Calculated properties

* MoNb2O8Zr [Pmm2]: DFT (PBE) (remark: doubtful) electronic density of states near the Fermi level (within about 0.4 eV) 0.585 states/eV per atom, electron spin polarization in an energy window around E_F -10.46 %
* CuGaO4Si [I212121], pressure: 3 GPa: DFT (LDA) (remark: doubtful) reciprocal of the direction-averaged inverse hole effective mass 8.117 mₑ